Calculated properties

Calculations on Gd on the Pb site in rock-salt PbSe (Fm-3m, No. 225) (with the pure elements as reservoirs) with HSE (remark: the guest's 4f shell is frozen; not checked against measurements) yield a defect formation enthalpy with the Fermi energy at midgap of -3.88 eV, a ground-state defect charge for E$_{F}$ − E$_{V}$ = E$_{g}$/2 of 1 e and a defect formation energy of the +1 charge state for E$_{F}$ at the valence band edge of -4.24 eV.
With HSE06 on r2SCAN geometries, we obtain for an O atom (bonded to 4 In at 2.05 to 2.53 Å) in amorphous In-Ga-Zn-O (In:Ga:Zn = 4:1:1) (defect-free, quenched sample 7) (remark: such values missed their lab check; a learned potential made the glass) a ¹⁷O quadrupolar coupling constant C_Q of -3.28 MHz.
Calculations on the reaction P=O + H2 → P(H)-OH of one molecule with one P=O bond in B/P co-doped amorphous silica (3 B and 2 P per 14 Si, Si$_{28}$B$_{6}$P$_{4}$O$_{75}$ supercell) (at one 1.46 Å bond picked as typical, with the attacked P bonded to 4 O, and the double bond's O to 1 P) with PBE0-D3(BJ) on r2SCAN+rVV10 geometries (remark: barely checked against measurements; the glass is a bond-switching model; probably about 0.2 eV too low, to judge by coupled cluster on molecules) yield a transition-state energy relative to the gas-phase molecule and pristine glass of 2.12 eV and an activation energy relative to the molecule's lowest-energy state next to the bond of 2.24 eV.
Calculations on NaCl-type AlN with 8.33% Ga and 8.33% La substitution on the cation sublattice (stress-free, one quasi-random Al40Ga4La4N48 cell) with r2SCAN+rVV10 yield an effective coordination number of aluminum of 5.4, a mean bond length around Al of 2.036 Å, an effective coordination number of lanthanum of 5.9, a mean bond length around La of 2.360 Å, an effective coordination number of gallium of 5.2 and a mean bond length around Ga of 2.070 Å.
Calculations on a Zn atom (bonded to 5 O; to 4 O without the defect; 3.68 Å from the defect) at an O vacancy (charge +2; the missing O was bonded to 1 In and 3 Zn; nearest metals Zn at 2.4 Å, Zn at 2.5 Å, Zn at 2.7 Å, Zn at 3.1 Å and In at 3.1 Å) in amorphous In-Zn-O with In:Zn = 1:5 with LAK on r2SCAN geometries (remark: such values missed their lab check; a learned potential made the glass; includes a lasting rearrangement of the glass) yield a ⁶⁷Zn quadrupolar coupling constant C_Q of -28.6 MHz.
With DFT-LDA, we obtain for C-substituted t-phase Hf$_{0.5}$Zr$_{0.5}$O$_{2}$ (space group P42/nmc), 3.12% of anion sites C, 3.12% of O sites vacant for charge compensation (stress-free, one quasi-random Hf16Zr16C2O60 cell) (remark: not checked against measurements) a calculated energy band gap (counting any defect levels) of 2.60 eV.
With ωB97X-D3(BJ), we obtain for the gas-phase ligand exchange Cu(dmap)2 + Al(CH3)2Cl → Cu(dmap)Cl + Al(dmap)(CH3)2 (dmap: 1-dimethylamino-2-propoxide) an interatomic distance R(Cu-Cl) of the newly created bond in the first product of 2.14 Å, a Mayer bond order of the first product's new copper–chlorine bond of 0.95, a partial atomic charge (Hirshfeld) on Cu in product 1 of 0.57 e, a new Al–O bond length in the second product of 1.76 Å, a Mayer bond order of the new Al-O bond in the second product of 1.43 and an Al Hirshfeld charge (product 2) of 0.46 e.
With GGA-PBEsol, we obtain for a kink in the step along [1-11] on the (110) surface of Ta (Im-3m) (unreconstructed, from the vicinal (13 11 -4) surface with kinks 9.5 Å apart and terraces 9.6 Å wide, mean over the Ta atoms with 10 neighbours within 3.41 Å) a z − z$_{bulk}$ (z along the outward normal of the vicinal surface) of -0.09 Å, an average bond length change relative to bulk of -1.4 % and a mean energy of the filled d states (E$_{F}$ set to zero) of -1.57 eV.
With r²SCAN, we obtain for Zn_i in amorphous MgSiO$_{3}$ (charge +2, mean over cells' lowest sites) (remark: a learned potential made the glass) a Bader charge on the Zn atom of 1.36 e and a net magnetic moment (spin) of 0.0 μB.
Calculations on Nb on the Ga site in luzonite-type Ga$_{0.75}$Al$_{0.25}$As (an ordered alloy) with DD-RSH-CAM (remark: less sure for a partly filled d or f shell) yield a (0/+) CTL above the VBM of 0.41 eV and a (0/+) CTL below the CBM of 1.49 eV.
Calculations on Mn on Ga's site in beta-Ga2O3 (C2/m) (charge -1, spin 5/2, on the Ga site with 6 O at a mean 2.00 Å, about Cs symmetry, nucleus: Ga with 4 O at 1.84 Å, 3.49 Å from the atom with the most spin, mean of 2 alike) with DD-PBE0 on HSE06 geometries (remark: the isotropic part lacks core polarization) yield an isotropic hf interaction constant a of ⁶⁹Ga of 3.29 MHz and a Ga-69 dipolar hyperfine constant A$_{dip}$ (A∥ = A$_{iso}$ + 2A_dip) of 0.39 MHz.
With PBEsol on HSE06 geometries, we obtain for Cl on C's site next to P on C's site in 4H-SiC (P63mc) (4H polytype, charge -1, spin 1/2, on the hexagonal site of C and the quasi-cubic site of C, about C1 symmetry, nucleus: Si with 4 C at 1.88 to 1.89 Å, 2.68 Å from the atom with the most spin) (remark: probably depends on the cell's size; rough, as it's sensitive to the k-mesh; the isotropic part lacks core polarization) a Si-29 contact hyperfine constant of -40.2 MHz and an anisotropic part b of the silicon-29 hyperfine interaction (where A∥ = a + 2b) of -1.62 MHz.